We ran r2SCAN+rVV10 on Mn6P2Te3 [Cmme] and found that its volume is 23.1 Å³ per atom.